r²SCAN+D3(BJ) gives W2TaS4Te2 in P3m1 (remark: doubtful: it includes the strain energy of another functional's geometry) a formation energy of -0.69 eV per atom. r²SCAN predicts that AuGaTe2 in I-42d, no. 122 has a formation energy of -0.27 eV per atom. r²SCAN+rVV10 gives SiTe2 in P63/mmc, no. 194 a formation energy of 0.29 eV per atom. Measurements on Cu2GeS3 (Cc) find a formation enthalpy of -213.7 kJ/mol (298 K, EMF). vdW-DF-C09 predicts that Cu2GeS3 in Cm, no. 8 (Cm-ordered) (remark: doubtful: it includes the strain energy of another functional's geometry) has a formation energy of -0.40 eV per atom. HSE06 gives Na2SiTe4Zn in I-4, no. 82 (remark: doubtful: it relaxed to a cell whose proportions differ from the given one's by over 8%) a formation energy of -0.61 eV per atom. LDA predicts that Ca2LaPt2PdGe3 in Amm2 (remark: doubtful: it includes the strain energy of another functional's geometry) has a formation energy of -0.88 eV per atom. GGA-PBEsol gives Ba4BrGeITe in Imma, no. 74 (Imma chemical order, 50% hetero-pairs) a formation energy of -1.50 eV per atom. HSE06 predicts that C2CrN3Ti4 in I4mm, no. 107 (remark: not the ground state; doubtful) has a formation energy of -1.27 eV per atom. GGA-PBEsol predicts that CoNb5Si2 in P-4m2, no. 115 has a formation energy of -0.39 eV per atom. MS-PBEl gives InO3Sb in Pnma, no. 62 (remark: doubtful: it includes the strain energy of another functional's geometry) a formation energy of -1.26 eV per atom. GGA-PBEsol predicts that GaMn3Se8V in R3m, no. 160 (remark: doubtful) has a formation energy of -0.55 eV per atom. GGA-PBEsol gives Ir3InB in R-3m a formation energy of -0.14 eV per atom. GGA-PBEsol gives LaO6SbTa in P312, no. 149 a formation energy of -2.58 eV per atom. HSE06 gives CuBaOH in P4/nmm (remark: doubtful: it includes the strain energy of another functional's geometry) a formation energy of -1.18 eV per atom. rev-vdW-DF2 gives Ga3SSbTe5 in R3m, no. 160 a formation energy of -0.19 eV per atom. r²SCAN gives LuInCr2O8 in P-3m1 a formation energy of -2.11 eV per atom. r²SCAN predicts that CdCu4O6Pb in Pmm2, no. 25 has a formation energy of -0.85 eV per atom. r²SCAN predicts that C9H7N3 in P-1, no. 2 (remark: doubtful: it includes the strain energy of another functional's geometry) has a formation energy of 0.06 eV per atom. HSE06 gives AsK2PSi in Ima2, no. 46 a formation energy of -0.53 eV per atom. r²SCAN-L gives CoFe2Mn in I4/mmm, no. 139 (remark: doubtful: it includes the strain energy of another functional's geometry) a formation energy of 0.17 eV per atom. vdW-DF2 gives ordered Ti3In0.5Ga0.5N in P4/mmm, no. 123 a formation energy of -0.81 eV per atom. GGA-PBEsol predicts that Hg2Tl4SeO in P2/m has a formation energy of -0.26 eV per atom. r²SCAN predicts that Co7Sn in Fm-3m has a formation energy of 0.12 eV per atom. r²SCAN gives Co3GeSi2Ti3 in P-6, no. 174 a formation energy of -0.69 eV per atom.